When the reaction SiHCl3* → SiCl3* + H* on Si-terminated MnP-type RhSi(011) (axes b < a < c) precovered with 3.8 CH2CHCH2 per nm² (1.58 nm² cell) is calculated with harmonic transition-state theory on RPBE//rev-vdW-DF2 (remark: the layer has a lower arrangement that the search missed; the layer rearranges into a higher form than its reference, and a lower one may exist; any barrier to entering the layer is left out; may be too fast, as any rise to the separated fragments isn't counted; further bonds break past the saddle), the log10 of the reaction probability per collision from the gas (300 °C, if the layer doesn't block it) is -8.9.
When the V_{La}–Hf_{La} complex in A-type lanthana (most favourable atomic arrangement for each defect charge) is calculated with DFT-HSE06 (remark: an unsure charge correction; not checked against measurements), the pressure coefficient of the transition level's height above the valence band (-2/-3) is 2 meV/GPa and the pressure coefficient of the transition level's depth below the conduction band (-2/-3) is 3 meV/GPa.
We ran r2SCAN+rVV10 + harmonic transition-state theory on rescaled rev-vdW-DF2 geometries and vibrations on outward diffusion of O at the Si/Ti-terminated Ti5Si3(0001) surface (the most weakly bound atom of an adsorbed layer of 4.2 O atoms/nm² (2 per cell), with the others left on the surface, from its most stable site 2.15 to 4.3 Å deep to that up to 2.15 Å deep) (remark: not checked against measurements; the slab may have a lower magnetic state; run without spin, though it may be magnetic) and found that its log10 of the rate constant in s⁻¹ (200 °C) is -21.1, its log10 of the rate constant in s⁻¹ (300 °C) is -15.1 and its log10 of the rate constant in s⁻¹ (400 °C) is -11.0.
We ran LAK with a full core hole on r2SCAN geometries on an O atom (neighbours Ga at 1.88 Å (which has 4 O), In at 2.09 Å (5 O), In at 2.13 Å (5 O); 2.59 Å from the defect) at an O vacancy (charge +2; the missing O was bonded to 4 In; nearest metals In at 2.1 Å, In at 2.2 Å, In at 2.4 Å, In at 2.7 Å and In at 3.2 Å) in amorphous In-Ga-O with In:Ga = 2:1 (broadening of 1 eV, energy axis shifted so the ZnO peak matches experiment) (remark: such values missed their lab check; a learned potential made the glass) and found that its peak energy of the O K-edge absorption (5th of 5 peaks) is 545.0 eV.
When the band of the O-H stretch of OH bonded to Si (one mode per cell) at the reacting site after the step O-HfCl3* + H → O-HfCl2* + HCl (earlier: HfCl4 binds at O-H and loses Cl as HCl) on α-cristobalite SiO2(101) with 4.9 single silanols per nm² (1.6 nm² cell) is calculated with r2SCAN+rVV10 (remark: such values missed their lab check in r2SCAN+rVV10; the product may have lower forms), the harmonic wavenumber is 3821 cm-1, the anharmonic wavenumber (Morse estimate) is 3636 cm-1 and the harmonic wavenumber with D in place of H is 2783 cm-1.
We ran PBEsol on r2SCAN geometries on Be_{Si} in palladium silicide (space group P6̄2m) (most stable of the symmetry-inequivalent sites, chemical-potential limits from the pure elements or the onset of spontaneous vacancies, other compounds neglected) (remark: not checked against measurements) and found that its solution energy (Pd-rich, Be from bulk Be) is -1.34 eV and its solution energy (Si-rich, Be from bulk Be) is 0.95 eV.
We ran HSE06 on HSE06+D3(BJ) geometries on an O atom (bonded to 2 Hf at 1.97 to 1.98 Å with an angle of 102°; 0.0 Å from the defect's centre; 1.2 Å into the amorphous HfO2 from the interface) at an O dangling bond (backed by two Hf) (charge -1; 1.2 Å into the amorphous HfO2 from the interface) in a stack of a-HfO₂/1L-MoS₂ heterostructure (remark: one small model of the interface) and found that its intrinsic-atomic-orbital (IAO) charge of O (ground state) is -0.78 e.
When Co(CH3CH(CH3)NCHCNCH(CH3)CH3)(iPr-dad) adsorbed on Co/Si-terminated CoSi2(110) (iPr-dad: 1,4-diisopropyl-1,4-diazabutadiene) is calculated with optB88-vdW//rev-vdW-DF2 (remark: the same calculation in rev-vdW-DF2 missed its lab check), the formation energy (against Co(s), CH4(g), NH3(g) and H2(g)) is 12.22 eV.
When the gas-phase protolysis TiBr2Cl2 + HCl → TiBrCl3 + HBr is calculated with ωB97X-D3(BJ), the reaction entropy at 298 K and 1 bar is -0.9 J/(mol K) and the zero-point contribution to the reaction enthalpy is -0.7 kJ/mol.
We ran optB88-vdW//rev-vdW-DF2 on the surface reaction CH₃OH_ads → CH₃O_ads + H_ads on RuAl(110), Al/Ru termination (remark: the same calculation in rev-vdW-DF2 missed its lab check) and found that its activation barrier from the adsorbed reactant is 0.54 eV and its energy of the transition state relative to the gas-phase reactant is -0.17 eV.
We ran HISS on C_{Si} in beta-silicon nitride (spin state with total moment 0 μB for defect charge 0 and 1 μB for defect charge -1) (remark: one charge is never the lowest (negative U); this method missed its lab check) and found that its transition level above valence band (0/-1) is 4.71 eV and its transition level below conduction band (0/-1) is 1.92 eV.
We ran r2SCAN ΔSCF on r2SCAN+rVV10 geometries on a C atom (bonded to 3 H and Si; one of 3 alike) of intact adsorbed SiMe3(OMe) on clean (001)-oriented C54 TiSi₂ surface (areal coverage of 0.64 per square nanometer) (remark: its lab check passed, but had no case like this; the thin slab distorts; the surface is metastable, as it has a lower form; at best metastable, as a reacted form is lower; a bond of the surface opens; the hole is probably overscreened in this small cell) and found that its core-level C 1s binding energy (from the Fermi level, calibrated to one measured line) is 284.95 eV.
When gaseous AlCl3(thf) (name: trichloro(tetrahydrofuran)aluminium) is calculated with binary-encounter-Bethe (BEB) theory on G0W0 levels//ωB97X-D3(BJ) (remark: this method missed its lab check), the peak total electron-impact ionization cross section is 24.7 Å².
When the Mn monomer at an A step (square microfacet) on Rh(111) is calculated with DFT-PBEsol (remark: the same calculation in r2SCAN+rVV10 missed its lab check on metal adatoms), the adsorption energy at the step's foot, from the free atom (negative if bound) is -4.963 eV.
We ran r2SCAN ΔSCF on HSE06 geometries on an O atom (bonded to 4 Hf at 2.06 to 2.26 Å; 2.6 Å from the defect's centre; 2.4 Å into the monoclinic HfO2 from the interface) at an O vacancy (charge -2; 3.5 Å into the monoclinic HfO2 from the interface) in a stack of m-HfO₂(001) on a-SiO₂ (remark: atoms' shifts narrowly missed their lab check; one small model of the interface) and found that its core-level O 1s binding-energy shift (relative to the mean line inside the monoclinic HfO2 without the defect) is 0.15 eV.
We ran HSE06-D3(BJ)//r2SCAN+rVV10 on the etch step *AlF2 + HF(g) → *AlF2-F + H (on 1 O), where F is shared with Al (HF splitting its H-F bond; once the site has reacted with 2 HF) on pristine amorphous Al₂O₃ (at a site with one Al that starts bonded to F at 1.67, F at 1.75, O at 1.87, O at 1.89 and O at 1.94 Å, 1.11 nm² cell) (remark: not checked against measurements; a barrierless path may exist; a higher saddle may lie on the way; one patch of a glass that a learned potential made; the molecule first splits at other atoms; the saddle covers only a later part of the step) and found that its activation barrier (from an intermediate) is 0.68 eV and its transition-state energy (relative to the separated reactants) is -0.34 eV.
When the pre-reaction complex of the gas-phase silylation YCl₃ + SiHCl₃ → Y(SiCl₃)Cl₂ + HCl (in the singlet electronic state) is calculated with ωB97X-D3(BJ), the Y-Cl distance (bond that the reaction breaks) is 2.46 Å, the Y-Cl Mayer bond order (bond that the reaction breaks) is 0.94, the H-Si distance (bond that the reaction breaks) is 1.46 Å, the H-Si Mayer bond order (bond that the reaction breaks) is 0.95, the Y-Si distance (bond that the reaction forms) is 3.53 Å and the Y-Si Mayer bond order (bond that the reaction forms) is 0.00.
We ran one-shot HSE06 on r2SCAN+rVV10 orbitals and geometries on a free-standing (001) film of 5 cation layers cut from tetragonal (P42/nmc) ZrO2 (indexed on a 3.6 × 3.6 × 5.2 Å cell, bare) (remark: not checked against measurements; it may have no barrier to the lower form; only metastable) and found that its surface energy (mean of both faces) is 1.3 J/m2 and its energy relative to the bulk monoclinic (P21/c) phase is 504.1 meV per cation.
We ran PBEsol on HSE06 geometries on the B_{Mg}–B_{Mg} complex in magnesium oxide (charge +1, spin 1/2, about C2 symmetry, nucleus: Mg with 6 O at 2.00 to 2.15 Å and 1 B at 2.43 Å, 2.43 Å from the atom with the most spin, mean of 2 alike) (remark: this charge is never the stable one; the isotropic part lacks core polarization) and found that its isotropic ²⁵Mg hyperfine coupling a is -1.65 MHz and its axial ²⁵Mg hyperfine coupling b (A∥ = a + 2b) is -0.17 MHz.
When SrTiO₃ in the perovskite structure with 2 Ba and 2 Zr substituting for Sr and Ti, respectively, per 8 f.u. (Cc (No. 9), one stress-free SQS cell, pseudocubic setting with a ≤ b ≤ c) is calculated with DFT-PBEsol (remark: not checked against measurements), the lattice constant a is 3.965 Å, the lattice constant b is 3.965 Å, the lattice constant c is 3.994 Å, the volume per formula unit is 62.78 Å³, the mean bond angle at the anions that join octahedra is 166.6 degrees and the largest deviation of a cell angle from 90° is 0.2 degrees.
We ran DFT-r2SCAN on W diffusion along the coincidence interface of Ru(0001) with N-terminated wurtzite AlN(000-1) (4:3 supercell match, relative rotation 30°, with the strain (0.5% and 0.5%) applied to AlN) (remark: this method missed its lab check; an idealized interface) and found that its segregation energy from its most stable site in bulk Ru (negative if bound) is -0.46 eV.
When gaseous ZrF4(PMe3) (name: tetrafluoro(trimethylphosphine)zirconium) is calculated with G0W0@ωB97X-D3(BJ)//ωB97X-D3(BJ) (remark: not checked against measurements), the binding energy of occupied level 1 (counted from the highest, with levels of like energy grouped) is 10.1 eV, the binding energy of occupied level 2 (counted from the highest, with levels of like energy grouped) is 12.8 eV, the binding energy of occupied level 3 (counted from the highest, with levels of like energy grouped) is 13.8 eV, the binding energy of occupied level 4 (counted from the highest, with levels of like energy grouped) is 14.2 eV, the binding energy of occupied level 5 (counted from the highest, with levels of like energy grouped) is 14.6 eV and the binding energy of occupied level 6 (counted from the highest, with levels of like energy grouped) is 14.7 eV.
When an individual Mo adatom at the Co(0001) B-step with triangular microfacets is calculated with transition-state theory on r2SCAN+rVV10 with RPBE's prefactor (remark: this method missed its lab check on barriers), the rate per path of hopping along the step's foot (25 °C) is 6e+08 s⁻¹, the rate per path of hopping along the step's foot (100 °C) is 3e+09 s⁻¹, the rate per path of hopping along the step's foot (250 °C) is 1.8e+10 s⁻¹ and the rate per path of hopping along the step's foot (400 °C) is 5e+10 s⁻¹.
When an N dangling bond (two Si back-bonds) carrying added F in the interface region of Si₃N₄ on polar Al₀.₂₅Ga₀.₇₅N (1.8 Å deep in a-Si₃N₄ on N-face Al₀.₂₅Ga₀.₇₅N (0001̄), interface 2) is calculated with HISS (remark: one site in one model; the site was built around H, so may be tight; a lower structure may be missing; the passivant doesn't stay bonded at the defect; the defect moves or rebonds away from this site; not checked against measurements), the binding energy (positive if bound) relative to a free F atom (Fermi level at mid-gap of Al0.25Ga0.75N) is 2.40 eV and the binding energy (positive if bound) relative to a free F atom (Fermi level at the CBM of Al0.25Ga0.75N) is 4.70 eV.
When Si₃H₈* → SiH₃SiH₂* + SiH₃* on Cl-precovered, Si-terminated NbSi₂(101̄2) (9.1 Cl/nm²) (A = 1.53 nm²) is calculated with r2SCAN+rVV10//rev-vdW-DF2 (remark: the same calculation in rev-vdW-DF2 missed its lab check on clean surfaces' barriers; the layer has a lower arrangement that the search missed; the surface itself rearranges; the layer rearranges into a higher form than its reference, and a lower one may exist; the search may have missed a lower arrangement of the layer; may include a further rebuilding of the surface; getting through the layer probably has a higher barrier; only an estimate, as no saddle converged; it binds differently on the clean surface; the clean surface's value is doubtful), the energy of the transition state less that on the clean surface, both relative to the gas is 2.82 eV.
We ran LC-ωPBE-D3(BJ)/SMD//B3LYP-D4 on Si-H bond scission in Si(SiH₃)F₂-H by HF₂⁻ and NH₄⁺ in aqueous solution (model of silicon) (associative reaction path, 1 M etchant as a preformed complex, 3 added explicit waters) (remark: this method missed its lab check; the change with temperature is unreliable) and found that its log10 of the Eyring rate per bond in s⁻¹ (80 °C, 1 mol/L of preassociated etchant) is 5.3.
We ran RPBE//rev-vdW-DF2 on the reaction PtCl2(CO)2* → PtCl2(CO)* + CO* on Si-terminated PtSi(011) (axes b < a < c) precovered with 2.5 H per nm² (1.58 nm² cell) (remark: a lower path, on which other bonds change too, may exist; any barrier to entering the layer is left out) and found that its energy of the transition state relative to the gas-phase reactant is 0.03 eV.
We ran HISS + one-dimensional multiphonon theory with HSE06 coupling on Zn_{Sn} in rutile tin dioxide (space group P4₂/mnm) (spin state with total moment 3 μB for defect charge +1 and 2 μB for defect charge 0) (remark: the same atoms are lower as another defect; such values missed their lab check badly, and real capture can be far faster) and found that its direct multiphonon capture cross-section at 300 K (hole capture at charge 0) is 7.5e-16 cm².
We ran RPBE//r2SCAN+rVV10 on the reaction Si3H8(g) → SiH(SiH3)2* + H* (dissociative adsorption) at two top atoms that face each other across a trough (bare Si and bare Si) on Si(110) surface with all other surface sites capped by H (surface supercell of 1.25 nm²) (remark: r2SCAN+rVV10 missed its lab check on barriers; the saddle may be that of another motion) and found that its activation barrier (from the adsorbed state) is 0.01 eV, its transition-state energy (relative to the separated reactants) is 0.40 eV, its reverse barrier is 2.10 eV and its overall barrier (largest rise from any state to a later one) is 0.40 eV.
We ran RPBE//r2SCAN+rVV10 on the reaction GaCl(g) → GaCl* (adsorption of a growth species) on clean InAs(110) (1.57 nm² cell) (remark: not checked against measurements) and found that its adsorption energy (negative if bound) is -0.46 eV.
When an O atom (bonded to 4 Zn; 3.99 Å from the defect) at an O vacancy holding one H (charge +1; as H on metal; the missing O was bonded to 3 Zn; nearest metals Zn at 1.7 Å, Zn at 1.8 Å, Zn at 2.7 Å, Zn at 2.9 Å and Zn at 3.2 Å) in amorphous In-Zn-O with In:Zn = 1:2 is calculated with LAK on r2SCAN geometries (remark: such values missed their lab check; a learned potential made the glass), the quadrupole coupling C_Q of ¹⁷O is 1.70 MHz.
When Ca on Y's site next to Hf on Y's site in cubic Y2O3 (space group Ia-3) (charge +1, spin 1/2, on the Y site with 6 O at a mean 2.28 Å and the Y site with 6 O at a mean 2.28 Å, about C1 symmetry, nucleus: O with 4 Y at 2.25 to 2.33 Å, 2.85 Å from the atom with the most spin) is calculated with DD-PBE0 on HSE06 geometries, the isotropic ¹⁷O hyperfine coupling a is -7.07 MHz, the axial ¹⁷O hyperfine coupling b (A∥ = a + 2b) is -9.45 MHz and the net spin on the atom (in its Voronoi cell) is 0.053 electrons.